First-principles data

HSE run on Zr2Rh2InGa (Amm2) (remark: doubtful: it includes the strain energy of another functional's geometry) finished: energy of mixing from ZrRhGa and ZrRhIn in the P-6m2 structure = 24.63 meV/atom